DFT results

MnFePdNi (Pmmm, No. 47) by MS2 -> D(E) averaged from about 0.4 eV below to about 0.4 eV above E_F 0.653 states/eV per atom, largest local magnetic moment (spin contribution) 3.579 μ_B
Ta5WSi8 (Amm2, No. 38) by AM05 -> D(E) averaged from about 0.4 eV below to about 0.4 eV above E_F 0.395 states/eV per atom
Y12AlSn3 (P4/mmm, No. 123) by optB88-vdW -> D(E) averaged from about 0.4 eV below to about 0.4 eV above E_F 1.257 states/eV per atom
Ni12AlP3 (P4/mmm), +1.6% biaxial strain in the (100) plane by DFT-PBEsol -> D(E) averaged from about 0.4 eV below to about 0.4 eV above E_F 0.763 states/eV per atom, strain energy 4.801 meV per atom, average in-plane stress (tensile positive) 4.388 GPa